{"compound": "tetragonal SrTaIr", "space_group": "P4/nmm", "system": "neutral missing Ir atom, simulation box of 24 atoms", "method": "r²SCAN", "mean radial shift ⟨Δr⟩ of the defect's first neighbours (negative if inward) [angstrom]": 0.004, "maximum atomic displacement in the host lattice [angstrom]": 0.075}